the reaction 6 [AlH(CH3)2]2(g) + 1/2 [ScBr3]2(g) → Al3Sc(s) + 6 Al(CH3)3(g) + 3 Al(CH3)2Br(g) + 6 H2(g) by CCSD(T) with measured sublimation enthalpies and rev-vdW-DF2's formation energy of the solid => ΔH_r at 298 K 3.66 eV